Calculated properties

a (001)-oriented cubic PbTe2 surface [Pa-3] (7.6 Å film) was studied in r2SCAN+rVV10, where its calculated smallest direct gap equals 1.119 eV.
I substituting for Se (next to 3 Sn) in TaSn3S4Se4 [P2/m] (1 in 8) was studied in GAM (remark: doubtful: it includes the strain energy of another functional's geometry), where its substitution energy equals 0.06 eV.
a (010)-oriented monoclinic CdZnSSe surface [Pm] (10.1 Å film) was studied in Stillinger-Weber (force field), where its surface energy equals 0.90 J/m².
A thin film exposing the (10-10) face of VIrGa (about 12 Å thick (on the ordered crystal's own axes), with Si for the outermost Ga) was studied in GGA-PBEsol, where its mean distance to the nearest neighbour equals 2.539 Å, its height between the outermost atoms equals 10.55 Å and its distance from a replaced site to the nearest atom of the rest of the film equals 2.519 Å.
tetragonal SrAu2ZnSn [I-4m2] was studied in GGA-PBEsol (remark: without LO-TO splitting), where its highest zone-center phonon equals 155 cm⁻¹.
The (010) surface of Bi3AsSe3 [P21/m] (4.2 Å film) was studied in LDA, where its calculated band gap equals 0.78 eV.
a (10-10)-oriented hexagonal Sc6PtTe2 surface [P-62m] (20.1 Å film) was studied in HSE12, where its work function equals 3.33 eV.
Within GGA-PBEsol, a neutral F vacancy (site 1 of 3) in monoclinic MgMoF5 [C2/c] (28-atom cell) (remark: not the ground state; doubtful: the cell isn't fully relaxed) is found to have a net spin moment of the cell of 7 μB and a largest spin moment on one atom of 1.831 μB.